DFT results

Q: What does PET-OMat-S (machine-learned potential) give for CuPdSn6 (P-1)?
A: The lowest optical phonon at the zone centre (negative if imaginary) is 27.89 cm⁻¹.

Q: What does MS-PBEl give for C6CrNb2Ta3 (P3m1) (remark: doubtful: it includes the strain energy of another functional's geometry)?
A: The formation energy is -0.44 eV/atom.

Task: estimate the revPBE0 result for Pb3Mg3SSe5 (P3m1) (+3% shear strain between [0001] and [1-100]).
Answer: calculated band gap 1.56 eV

Q: What does r2SCAN give for FeRh4 (R-3m)?
A: The density of states within about 0.2 eV of the Fermi level is 1.212 states/eV per atom, the spin polarisation near the Fermi level is -15.03 % and the largest spin moment on one atom is 3.164 μB.

Task: estimate the HSE06 result for BiCo2F9 (P321).
Answer: largest spin moment on one atom 3.321 μB

Q: What does PBEsol give for Al6AsIn2N4Sb3 (Cm) (on the lattice of Ga2Al6N4Sb3As)?
A: The mean distance to the nearest neighbour is 2.132 Å and the mean distance from the In site to its 2 nearest neighbours is 2.523 Å.

Q: What does LDA give for Hg6S3SeTe2 (Cm) (remark: doubtful: it includes the strain energy of another functional's geometry)?
A: The formation energy is -0.17 eV/atom.

Task: estimate the PBEsol result for LiNaBi2Te4 (P2/m).
Answer: shear modulus (Hill average) 18.20 GPa, Young's modulus (Hill average) 45.72 GPa, Poisson's ratio (Hill average) 0.256, longitudinal speed of sound in a polycrystal 2.912 km/s and transverse speed of sound in a polycrystal 1.667 km/s